Simulation summary

- one Mo atom adsorbed on two Cu monolayers grown pseudomorphically on Ru(0001): r²SCAN+rVV10 (remark: a lower site may have been missed; the adatom is metastable, as it's lower once it enters or rearranges the surface; functionals disagree on its spin; the added element's arrangement is assumed) shortest interatomic distance to Cu at the equilibrium adsorption site (lowest in energy) 2.46 Å, height h at the preferred adsorption site, above the top atom of the clean surface 1.35 Å, Bader charge q in the most favorable site 0.42 e, absolute Hirshfeld spin moment of the adatom at its most stable site 3.60 Bohr magnetons
- SiH3SiH2 adsorbed on Ru/Si-terminated CsCl-type RuSi(110): optB88-vdW//rev-vdW-DF2 (remark: the same calculation in rev-vdW-DF2 missed its lab check; a bond is so stretched that an adsorbate may be little more than its pieces; some starts fell apart, so it may be short-lived) formation energy relative to SiH4(g) and H2(g) -2.12 eV
- Si(111), with one H on each top Si atom, etch step (*Si)SiF3 + H2O2(g) → *Si(OH) + SiF3(OH)(g) (H2O2 breaking the last Si-Si back bond; once the site has reacted with 2 HF), 1.15 nm² cell: RPBE//r²SCAN+rVV10 (remark: r2SCAN+rVV10 missed its lab check on barriers; a lower path may exist) activation energy from the adsorbed state 0.92 eV, saddle-point energy relative to the separated reactants 1.00 eV, energy barrier of the back reaction from the adsorbed products 5.96 eV, largest cumulative energy rise from any state to a later one on the reaction and desorption pathway 1.00 eV
- gaseous ZnCl(NH2), name: amidochlorozinc: binary-encounter-Bethe (BEB) theory on Hartree-Fock orbitals with an ωB97M-V threshold (remark: not checked against measurements) maximum total electron ionization cross section σ_max 8.42 Å², electron energy E_max at peak ionization cross section 78 eV
- 6-layer WS2 slab with the stacking sequence AbA BcB CaC AbA BcB CaC, stacking order: bottom → top, anions: uppercase: r²SCAN+rVV10 (remark: not checked against measurements) CBM weight on layer 5 from the bottom 0.00 %, CBM weight on layer 6 from the bottom 0.00 %
- baddeleyite-type HfO2, Cr at the Hf position (Cr_Hf), charge -2, spin 2, about C1 symmetry, nucleus: O with 2 Hf at 1.95 to 1.96 Å, 2.61 Å from the atom with the most spin: HSE06 isotropic part of the ¹⁷O hyperfine tensor -4.98 MHz, anisotropic ¹⁷O hyperfine coupling constant b (A∥ = a + 2b) -0.99 MHz, e²qQ/h for ¹⁷O 1.03 MHz, quadrupole asymmetry parameter 0.45, ∫(ρ↑ − ρ↓) dV over the atom's Voronoi cell 0.025 electrons, s-orbital spin population in the atom's PAW sphere 0.002 electrons
- substrate-free ZrO2 film with a thickness of 10 cation layers, cut parallel to the (110) plane of the polar Pca21 crystal, polar axis along c, clean surfaces: r²SCAN+rVV10 (remark: not checked against measurements; the k-mesh can miss a band edge) χ (bulk CBM, two-surface average) 1.73 eV
- gas-phase dissociative electron attachment e⁻ + Pd(allyl)(NH2) → Pd(allyl)⁻ (rearranged) + NH2: r²SCAN-D4//ωB97X-D3(BJ) (remark: not checked against measurements) thermodynamic energy threshold E_thr at 0 K 2.06 eV
- a-SiO2 surface with OH coverage of 4.1 nm⁻², etch step (*O)2SiF2 + CF4(g) → (*O)SiF3 + *OCF3 (CF4 breaking the Si-O back bond; once the site has reacted with 1 HF), 1.45 nm² slab cell, reaction at the Si with starting bonds of 1.57 and 1.58 Å to F and 1.60 and 1.61 Å to O, of which the 1.61 Å one is cleaved: transition-state theory on rev-vdW-DF2//r²SCAN+rVV10 (remark: r2SCAN+rVV10 missed its lab check on barriers; one patch of a glass that a learned potential made; one site of one small amorphous model; the surface is metastable, as it has a lower form) decadic logarithm of the barrier-crossing frequency per vacant site in s⁻¹ from the gas at 1 Torr and 25 °C -42.6, decadic logarithm of the barrier-crossing frequency per vacant site in s⁻¹ from the gas at 1 Torr and 250 °C -23.6, decadic logarithm of the barrier-crossing frequency per vacant site in s⁻¹ from the gas at 1 Torr and 600 °C -13.3, decadic logarithm of the barrier-crossing rate constant in s⁻¹ from the adsorbed state at 25 °C -35.3, decadic logarithm of the barrier-crossing rate constant in s⁻¹ from the adsorbed state at 250 °C -15.2
- one Li atom on free-standing monolayer h-BN with a single N vacancy: r²SCAN+rVV10 (remark: this method missed its lab check) binding strength at the deepest site, measured from the isolated atom (positive if bound) 1.46 eV, relative energy of the permeation transition state (reference: isolated atom) 1.51 eV, adsorption energy at the most stable site relative to bulk Li, negative if more stable than the bulk 0.16 eV, energy of the penetration transition state referenced to bulk Li 3.13 eV, energy at the global minimum site vs. adatom on the pristine sheet -1.32 eV, relative energy of the pass-through transition state (zero: adatom on pristine sheet) 1.65 eV
- aqueous-phase substitution reaction [VO2(H2O)4]⁺ + C2H5NO2 → [VO(C2H5NO2)(OH)2(H2O)2]⁺ + H2O, ligand, in any protonation state: glycinate: r²SCAN-D4/SMD//B3LYP-D4 with 12 explicit outer waters (remark: not checked against measurements, and ωB97M-V/SMD's mean absolute error on binding constants is 1.8 log units) logarithm of the equilibrium constant (log_10 K) at 25 °C 0.4
- hydroxyl-terminated α-Al2O3(0001) (15.3 μ-OH/nm²), gain peak (mostly the Si-H stretch of SiH2 bonded to Cl and O) in the infrared difference spectrum (after less before, reacting groups only, field normal to the surface, 20 cm-1 line width) of the step O-H* + SiH2Cl2 → O-SiH2Cl* + HCl, 1.4 nm² surface cell: r²SCAN+rVV10 (remark: such values missed their lab check in r2SCAN+rVV10; the product may have lower forms) ν̃_harm 2243 cm^-1